First-principles data

the aqueous cleavage of the Sn-O bond of Sn(OH)3-OSi(OH)3 (a cluster model of a silicate of Sn) by OH⁻, 3 further explicit waters, etchant at 1 mol/L, hydrolysis; PBE0-D3(BJ)/SMD//B3LYP-D4 (remark: this method missed its lab check; rough, as its top isn't a saddle; the metal has fewer neighbors than in many solids, so may react far more easily than its film; the metal may hold too few waters; ωB97M-V's barriers on metals are below measured ones; forms with a further bridge, which can be much lower, were left out); largest free energy barrier at 25 °C measured from the reactants or any preceding minimum 29.3 kJ mol⁻¹; per-bond log10 TST rate (rate in s⁻¹) for 1 M etchant at T = 25 °C 7.7
adlayer of SiH₃ on the Si termination of NbSi₂(101̄2), 1.53 nm² of surface per periodic cell; optB88-vdW//rev-vdW-DF2 (remark: not checked against measurements; the surface itself rearranges; at best metastable in rev-vdW-DF2); ΔE_f per adsorbate at 8.5 nm^-2 vs. SiH₄(g) and H₂(g), mean -0.33 eV
gaseous TaF2; PBE0-D3(BJ) (remark: a ground state's spin is unsure); Ta-F bond distance, center to ligand 1.874 Å; intrinsic atomic orbital partial charge on the central tantalum 1.00 e; q(Ta) of the central atom from Bader analysis 1.45 e
near-interfacial V_O defect containing 2 added H atoms, a-HfO₂ on a-In₃GaZn₂O₈, 2.9 Å deep in a-In₃GaZn₂O₈, measured from interface 1; HSE (remark: one site in one model; the glass itself may hold the carrier; the passivant doesn't stay bonded at the defect; includes a wider rearrangement of the stack; this method missed its lab check); ε(+4/+2) − E_VBM, a-In₃GaZn₂O₈ 2.04 eV
gas-phase dissociative ionization e⁻ + Mo(NtBu)2Cl → Mo(NtBu)Cl⁺ + NtBu + 2 e⁻; ωB97M-V//ωB97X-D3(BJ) (remark: not checked against measurements); thermochemical threshold E_th(0 K) 11.63 eV
polar orthorhombic (Pca21) HfO2 with Sc on 6.25% of the cation sites and F on 3.12% of the anion sites, stress-free, one quasi-random Hf30Sc2O62F2 cell, uniform polarization reversal with oxygen crossing the cation planes, through Pbcm; LDA (remark: the same calculation in r2SCAN+rVV10 missed its lab check; real films switch at far lower fields); E_c,int from the path's maximum slope, forward direction 17.9 MV/cm; E_c (intrinsic, max. path slope, backward) 17.8 MV/cm
diamond-cubic germanium (Fd3̄m), complex formed by a substitutional P atom and a substitutional As atom, at the measured lattice, charge 0, atom: P with 3 Ge at 2.33 to 2.34 Å, part of the defect; r²SCAN ΔSCF (remark: such values missed their lab check, which had only other elements; one k-point can split like atoms by about 0.3 eV); P 2p XPS chemical shift vs. P on the Ge site (q = +1) -1.49 eV; P 2p initial-state CLS vs. P_Ge (q = +1) -1.46 eV; final-state screening term in ΔE_B(P 2p) relative to P_Ge(q = +1) -0.03 eV
amorphous InGaZnO₄ cooled from the melt at 270 K/ps, Zn atom (bonded to 4 O; 3.87 Å from the defect) at an O vacancy holding one H (charge -1; as H on metal; the missing O was bonded to 1 In, 1 Ga and 2 Zn; nearest metals Zn at 1.8 Å, In at 2.0 Å, Ga at 2.2 Å, Zn at 2.3 Å and In at 3.4 Å); HSE06 on r²SCAN geometries (remark: such values missed their lab check; a learned potential made the glass; it may ionize in a larger cell; metals trap two of the electrons, and in HSE06 such forms are almost never as stable as charge +1; includes a lasting rearrangement of the glass); ⁶⁷Zn quadrupolar coupling constant C_Q 18.9 MHz
aqueous species Cr(C₂H₆O₇P₂)(H₂O)₄⁺, octahedral, quartet, ligand bound by 2 phosphoryl O, protonated at alcohol O and phosphoryl O ×2; ligand, in any protonation state: 1-hydroxyethane-1,1-diphosphonate; ωB97M-V/SMD//B3LYP-D4 with 12 explicit outer waters; net IAO charge on the outer-sphere waters 0.52 e
Al₅Mo (R3̄c), Al_Mo–V_Mo defect complex; GGA-PBEsol (remark: the same calculation in r2SCAN missed its lab check on diffusion in compounds); basal-plane migration energy 3.73 eV; basal-plane diffusion activation energy Q, E_f + E_m, stoichiometric composition at 300 °C 5.77 eV; E_m (⊥ c) from the lowest metastable minimum on the path 3.59 eV; activation energy for migration along [001] 4.26 eV; Q∥c (formation plus migration), stoichiometric crystal at 300 °C 6.30 eV; diffusion barrier along [001] with the lowest metastable state along the pathway as the energy zero 4.12 eV
monoclinic ZrO2 (P21/c), interstitial H next to interstitial H, charge -1, spin 1/2, about C1 symmetry, nucleus: Zr with 7 O at 2.05 to 2.28 Å, 5.72 Å from the atom with the most spin; DD-PBE0 on HSE06 geometries (remark: hardly checked against measurements for such a metal; this charge is never the stable one; much of the isotropic part may be the PAW potential's error; the isotropic part is numerically unsure by about 3 MHz; the orbital term is left out, and may be large; the isotropic part lacks core polarization); a_iso(⁹¹Zr) -6.50 MHz
hydrogenated amorphous silicon carbide (SiC:H) with 42% H (modelled as Si40C44H60), reaction Si-H + HCl → Si-Cl + H2 of one molecule with one Si-H bond, at one 1.48 Å bond picked as typical, with the attacked Si bonded to H at 1.48, C at 1.85, C at 1.87 and C at 1.89 Å, and the leaving H to 1 Si; rev-vdW-DF2 on r²SCAN+rVV10 geometries (remark: not checked against measurements; the glass is a bond-switching model); energy of the pre-reaction complex relative to the gas-phase molecule and the bare glass 0.11 eV
dissociation of SeF₄ into SeF₃ and F in the gas phase; B2GP-PLYP-D3(BJ)//ωB97X-D3(BJ) (remark: not checked against measurements); ΔE_diss(0 K) 3.79 eV
reaction Al(Me-amd)(CH3)2* → Al(Me-amd)(CH3)* + CH3* on Al-terminated RuAl(100), Me-amd: N,N'-dimethylacetamidinate; optB88-vdW//rev-vdW-DF2 (remark: this method puts whole depositions too far uphill); ΔE_rxn (species adsorbed separately) 0.00 eV
free pair of neutral fluorine atoms, most stable electronic state found within the spin-unrestricted approach; scalar-relativistic r²SCAN; N_α − N_β at R = 1.3 Å 0.00
[In(C₂H₃N₃)(OH)(H₂O)₄]2+ in water, octahedral, singlet, ligand bound by 1 ring N, protonated at ring N; ligand, in any protonation state: 1,2,3-triazole; B3LYP-D4/C-PCM with no outer waters; highest harmonic vibrational frequency 3806 1/cm
tetragonal (P42/nmc) ZrO₂:Y with Y at a cation-site fraction of 18.8% and compensating V_O at an O-site fraction of 4.69%, fully relaxed Zr₂₆Y₆O₆₁ supercell, one special quasi-random structure; r²SCAN+rVV10 (remark: this method missed its lab check; the polar phase is strongly distorted; a more distorted form of the stress-free polar phase is lower; nearer to cubic than to tetragonal); total energy difference with respect to the polar Pca2_1 polymorph -74.1 meV per formula unit
amorphous In-Ga-Zn oxide (In:Ga:Zn = 2:1:1), O atom (bonded to 2 In, 1 Ga and 1 Zn; 2.63 Å from the defect) at an O vacancy (charge +2; the missing O was bonded to 2 In and 2 Ga; nearest metals In at 2.2 Å, In at 2.5 Å, Ga at 2.5 Å, Ga at 2.6 Å and In at 3.0 Å); HSE06 on r²SCAN geometries (remark: such values missed their lab check; a learned potential made the glass; includes a lasting rearrangement of the glass); nuclear quadrupole coupling constant C_Q of ¹⁷O -3.71 MHz
free-standing (101) slab of polar orthorhombic (Pca21) HfO₂ with 3 cation layers, bulk P ∥ c, clean slab, +/− faces set by P as cut; one-shot HSE06 on r²SCAN+rVV10 orbitals and geometries (remark: not checked against measurements; the film left that phase as it relaxed, and what it became depends on the search; the k-mesh can miss a band edge); ionisation energy of the positively polarised face 7.89 eV; ionization energy of the negative polar surface 7.89 eV; E_vac − E_CBM at the positive polar face 2.80 eV; electron affinity of the negative polar surface 2.80 eV; calculated energy gap (counting any surface states) 5.1 eV
gas-phase reaction MoO2Br2 + SiH3NHSiH3 → MoO(N(SiH3)2)(OH)Br2, second reactant: a molecular model of an imide bridge; surface modeled: silicon nitride; ωB97X-D3(BJ); q_Hirshfeld(Mo) in the product 0.85 e
reaction Hf(N(CH3)2)2N* → Hf(N(CH3)2)N* + N(CH3)2* on Hf/N-terminated HfN(100); rev-vdW-DF2 (remark: this method puts whole depositions too far uphill; the program warned about an electronic state); ΔE_rxn (species adsorbed separately) 1.08 eV
Cu (Fm-3m), Ta on Cu's site; GGA-PBEsol (remark: this method missed its lab check); defect relaxation volume 7.7 Å³; rate of change of formation energy with (111) in-plane biaxial tensile strain -103 meV/%; ∂E_form/∂ε for [100] uniaxial loading with free lateral relaxation, tensile strain positive -14 meV/%
gaseous SiH2Cl2⁻, doublet, anion of: dichlorosilane (DCS); ωB97X-D3(BJ); Hirshfeld charge on Si 0.04 e; net charge on each H atom from Hirshfeld population analysis -0.11 e; net charge on each Cl atom from Hirshfeld population analysis -0.41 e; unpaired spin population on silicon from Hirshfeld analysis 0.64; spin population (Hirshfeld) of each hydrogen atom 0.03; spin population (Hirshfeld) of each chlorine atom 0.15
SiF₃I adspecies on the Si termination of C54 TiSi₂(111); optB88-vdW//rev-vdW-DF2 (remark: the same calculation in rev-vdW-DF2 missed its lab check on binding energies); free energy of adsorption with harmonic vibrational contributions at 200 °C and 10 Pa 0.81 eV; free energy of adsorption with harmonic vibrational contributions at 300 °C and 10 Pa 1.05 eV; free energy of adsorption with harmonic vibrational contributions at 400 °C and 10 Pa 1.29 eV